Simulation summary

| formula | symmetry | functional | remark | bulk modulus [GPa] | observed |
|---|---|---|---|---|---|
| Sn2Cu3Ni3 | Pmm2 | PET-OMat-S (machine-learned potential) | - | 137 | - |
| TaNbN2 | P4/mmm | PET-MAD-S 1.6 (machine-learned potential) | - | 269 | - |
| AlInPSb | P3m1 | DFT (PBEsol) | - | 59 | - |
| Al4Ni3 | C2/m | MEAM (force field) | doubtful: it relaxed to a cell whose proportions differ from the given one's by over 8% | 113 | - |
| ZrTi3N4 | Pm-3m | DFT (PBEsol) | doubtful | 286 | - |
| ZnMg3O4 | P4/mmm | DFT (PBEsol) | - | 167 | - |
| indium monoarsenide (InAs) | P63/mmc | PET-MAD-S 1.6 (machine-learned potential) | - | 67 | InAs (F-43m): bulk modulus 57.94 GPa |
| AgLaOSe | P3m1 | SevenNet-l3i5+D3(BJ) (machine-learned potential) | - | 65 | - |
| SrTi3O6 | P4/mmm | MACE-MPA-0 (machine-learned potential) | - | 178 | - |
| Ag | Fm-3m | DFT (PBEsol) | - | 119 | bulk modulus 100.7 GPa (300 K) |
| CsLaNi4As4 | C2/m | MACE-MPA-0 (machine-learned potential) | - | 66 | - |
| Ga3La | Pm-3m | PET-OMat-S (machine-learned potential) | - | 60 | - |